* A-type La2O3, Ti at an interstitial site: r²SCAN (remark: the spin is unsure; a lower state may be missing; this charge state isn't settled) μ_Ti in the PAW sphere at defect charge state q = +2 1.45 μB, μ_Ti in the PAW sphere at defect charge state q = +1 1.92 μB
* ordered Hf0.5Zr0.5O2 (Cmmm), Ti at an interstitial site: r²SCAN (remark: the spin is unsure; a lower state may be missing) μ_Ti in the PAW sphere at defect charge state q = +3 0.66 μB, μ_Ti in the PAW sphere at defect charge state q = +1 0.70 μB, μ_Ti in the PAW sphere at defect charge state q = -1 0.52 μB